Q: What does r2SCAN give for Nb₂V₃Fe (P6₃/mmc)?
A: The log-log slope of magnetic moment versus volume is 5.43 and the bulk modulus −V(∂P/∂V) is 188 GPa.

Task: estimate the r2SCAN result for Hf₃VFe₈ (R3m).
Answer: atomic volume 14.1 Å^3/atom

Task: estimate the r2SCAN result for ScZnAlSn (Pmmm).
Answer: average net Bader charge per Sc atom 1.35 e, average net Bader charge per Zn atom -0.42 e, average net Bader charge per Al atom 0.07 e and average net Bader charge per Sn atom -1.00 e

Task: estimate the r2SCAN+rVV10 result for Cs₂La₂PaS₆ (C2/m).
Answer: hole effective mass along [100] 31 m₀ and hole effective mass along the b axis 49 m₀

Task: estimate the r2SCAN result for Pt₃CuAl (Cmcm).
Answer: average net Bader charge per Pt atom -0.84 e, average net Bader charge per Cu atom 0.31 e and average net Bader charge per Al atom 2.20 e

Task: estimate the r2SCAN result for Pd₂AsO₄ (P1̄).
Answer: number of electrons in occupied 4d states per Pd atom 8.4, mean energy of the filled palladium 4d states measured from the Fermi level -3.03 eV, number of electrons in occupied 4s states per As atom 1.4, mean energy of the filled arsenic 4s states measured from the Fermi level -8.10 eV, number of electrons in occupied 4p states per As atom 1.7 and mean energy of the filled arsenic 4p states measured from the Fermi level -4.67 eV

Q: What does r2SCAN give for Rb₂LiAlF₆ (R3̄m)?
A: The average net Bader charge per Rb atom is 0.91 e, the average net Bader charge per Li atom is 0.93 e, the average net Bader charge per Al atom is 2.63 e and the average net Bader charge per F atom is -0.90 e.

Task: estimate the r2SCAN result for LiBa₂AlO₄ (P2₁/m).
Answer: mean Bader atomic volume of lithium 3.2 Å3, mean Bader atomic volume of barium 23.7 Å3, mean Bader atomic volume of aluminum 3.5 Å3 and mean Bader atomic volume of oxygen 17.0 Å3

Q: What does r2SCAN+U+rVV10 give for CsWOBr₄ (C2)?
A: The hole effective mass along [100] is 1.2 m₀, the hole effective mass along the b axis is 11 m₀ and the hole effective mass mh* normal to the (001) plane is 41 m₀.

Task: estimate the r2SCAN result for C15H16O5 (P-1).
Answer: r²SCAN energy gap without spin-orbit interaction 2.73 eV

Q: What does r2SCAN+rVV10 give for Rb₄ScPu₃S₈ (R3̄m)?
A: The atomic volume is 27.2 Å^3/atom.

Q: What does r2SCAN+U give for CrSnO₂ (R3̄m)?
A: The net spin moment is 0.75 μB/atom.

Task: estimate the r2SCAN result for Y₂Ru₃Zn (R3̄m).
Answer: interband contribution to ε2 at 0.5 eV 66, interband contribution to ε2 at 0.75 eV 55, interband contribution to ε2 at 1 eV 48, interband contribution to ε2 at 1.25 eV 46, interband contribution to ε2 at 1.5 eV 37 and interband contribution to ε2 at 2 eV 22

Task: estimate the r2SCAN result for YScW₂C₃ (Cm).
Answer: elastic modulus c46 -13.3 GPa

Task: estimate the r2SCAN result for MgHf₂Ni₂ (P4/mbm) (remark: metallic, and in good metals electrons carry most of the heat).
Answer: ratio of bulk modulus to shear modulus 2.48, longitudinal sound velocity vL 4.42 km s⁻¹, shear wave velocity 2.26 km s⁻¹, average sound speed v_avg 2.54 km s⁻¹, T_Debye 295 K and minimum phonon thermal conductivity 0.76 W m-1 K-1

Task: estimate the r2SCAN result for Mn₃TiS₆ (R3).
Answer: atomic volume 18.3 Å^3/atom